Computed values

Within DFT-r2SCAN, W-substituted R3m InGaZnO<sub>4</sub> (Zn-site fraction 4%, dopant density 4.9×10²⁰ cm⁻³) (layer-ordered structure (Ga and Zn on separate layers), neutral dopants in a periodic supercell, pristine r2SCAN lattice constants, 3m site symmetry) (remark: not checked against measurements) is found to have a mean linear lattice strain if the cell were freed of 0.236 %, a lattice strain along c if the cell were freed of 0.303 %, a lattice strain perpendicular to c if the cell were freed of 0.202 %, a linear lattice strain per dopant density of 4.80 Å³ and a calculated change in the band gap from the dopants' lattice strain alone of -0.029 eV.
Within DFT-r2SCAN, heavily doped ZnTe (F-43m) with 3.12% substitution of Zn by In ([In] = 5.6×10²⁰ cm⁻³) (periodically arranged neutral dopants, cell fixed to the undoped r2SCAN+rVV10 one) (remark: not checked against measurements) is found to have a mean linear lattice strain if the cell were freed of 0.416 %, a linear lattice strain per dopant density of 7.48 Å³ and a calculated change in the band gap from the dopants' lattice strain alone of -0.064 eV.
2H-MoTe2 (P63/mmc) with N on 1% of the Te sites (2.6×10²⁰ cm⁻³) (bulk layered crystal, periodic array of neutral dopants, at the undoped r2SCAN+rVV10 lattice) was studied in r²SCAN+rVV10 (remark: not checked against measurements), where its mean linear lattice strain if the cell were freed equals -0.101 %, its lattice strain along c if the cell were freed equals 0.042 %, its lattice strain perpendicular to c if the cell were freed equals -0.173 %, its linear lattice strain per dopant density equals -3.89 Å³ and its calculated change in the band gap from the dopants' lattice strain alone equals 0.007 eV.
GaSb (F-43m) with Zn on 1.56% of the Ga sites (2.7×10²⁰ cm⁻³) (periodic array of neutral dopants, at the undoped r2SCAN+rVV10 lattice) was studied in DFT-r2SCAN, where its mean linear lattice strain if the cell were freed equals -0.031 % and its linear lattice strain per dopant density equals -1.14 Å³.
tantalum-doped c-SrTiO<sub>3</sub> (Pm-3m) (Ta on 6.25% of Ti sites, 1.0×10²¹ Ta atoms per cm³) (neutral dopants in a periodic supercell, undoped r2SCAN lattice parameters) was studied in DFT-r2SCAN (remark: not checked against measurements; forms that distort the whole host were lower), where its mean linear lattice strain if the cell were freed equals 0.234 %, its linear lattice strain per dopant density equals 2.23 Å³ and its calculated change in the band gap from the dopants' lattice strain alone equals -0.016 eV.
InAlP2 (P-4m2) with Ge on 3.12% of the In sites (3.4×10²⁰ cm⁻³) (ordered alloy, periodic array of neutral dopants, at the undoped r2SCAN lattice) was studied in DFT-r2SCAN (remark: not checked against measurements), where its mean linear lattice strain if the cell were freed equals -0.069 %, its lattice strain along c if the cell were freed equals -0.011 %, its lattice strain perpendicular to c if the cell were freed equals -0.097 %, its linear lattice strain per dopant density equals -2.01 Å³ and its calculated change in the band gap from the dopants' lattice strain alone equals -0.007 eV.
Within DFT-r2SCAN, InAs (F-43m) with N on 1.56% of the As sites (2.8×10²⁰ cm⁻³) (periodic array of neutral dopants, at the undoped r2SCAN+rVV10 lattice) (remark: not checked against measurements) is found to have a mean linear lattice strain if the cell were freed of -0.282 %, a linear lattice strain per dopant density of -10.17 Å³ and a calculated change in the band gap from the dopants' lattice strain alone of 0.047 eV.
Within DFT-r2SCAN, selenium-doped c-BN (F-43m) (Se on 3.12% of N sites, 2.7×10²¹ Se atoms per cm³) (neutral dopants in a periodic supercell, undoped r2SCAN lattice parameters) (remark: not checked against measurements) is found to have a mean linear lattice strain if the cell were freed of 1.211 %, a linear lattice strain per dopant density of 4.56 Å³ and a calculated change in the band gap from the dopants' lattice strain alone of -0.048 eV.
InGaZnO4 (R3m) with Sc on 11.1% of the Ga sites (1.4×10²¹ cm⁻³) (crystal with Ga and Zn in separate layers, periodic array of neutral dopants, at the undoped r2SCAN lattice) was studied in DFT-r2SCAN (remark: not checked against measurements), where its mean linear lattice strain if the cell were freed equals 0.283 %, its lattice strain along c if the cell were freed equals 0.324 %, its lattice strain perpendicular to c if the cell were freed equals 0.263 %, its linear lattice strain per dopant density equals 2.08 Å³ and its calculated change in the band gap from the dopants' lattice strain alone equals -0.034 eV.
germanium-doped c-SrTiO<sub>3</sub> (Pm-3m) (Ge on 6.25% of Ti sites, 1.0×10²¹ Ge atoms per cm³) (neutral dopants in a periodic supercell, undoped r2SCAN lattice parameters) was studied in DFT-r2SCAN (remark: not checked against measurements), where its mean linear lattice strain if the cell were freed equals -0.175 %, its linear lattice strain per dopant density equals -1.66 Å³ and its calculated change in the band gap from the dopants' lattice strain alone equals 0.012 eV.
4H-SiC (P63mc) with Mg on 1.56% of the Si sites (7.6×10²⁰ cm⁻³) (periodic array of neutral dopants, site beside 4 C (quasi-cubic), at the undoped r2SCAN lattice, site symmetry 3m) was studied in DFT-r2SCAN (remark: not checked against measurements; another form is close in energy, and other methods may prefer it), where its mean linear lattice strain if the cell were freed equals 0.186 %, its lattice strain along c if the cell were freed equals 0.180 %, its lattice strain perpendicular to c if the cell were freed equals 0.189 %, its linear lattice strain per dopant density equals 2.46 Å³ and its calculated change in the band gap from the dopants' lattice strain alone equals 0.001 eV.